Within r2SCAN, Cs2CuF8 (space group C2/m) is found to have a magnetic moment of 0.1 μB per atom.